Calculated properties

aqueous [SiF2(OH)3]⁻ ion, TBP geometry, singlet by ωB97M-V/SMD//B3LYP-D4 with no outer waters → smallest Si–F Wiberg bond index (WBI) 0.46, highest Wiberg bond index (WBI) between Si and F 0.48, WBI(Si–OH) 0.69
aqueous [SiF5(H2O)]⁻ ion, geometry: octahedral, multiplicity: 1 by ωB97M-V/SMD//B3LYP-D4 with no outer waters → smallest Si–F Wiberg bond index (WBI) 0.52, highest Wiberg bond index (WBI) between Si and F 0.54, Si–O(water) Wiberg bond order 0.32
aqueous [SiF4(OH)2]²⁻ ion, geometry: octahedral, multiplicity: 1 by ωB97M-V/SMD//B3LYP-D4 with no outer waters → smallest Si–F Wiberg bond index (WBI) 0.47, highest Wiberg bond index (WBI) between Si and F 0.48, WBI(Si–OH) 0.56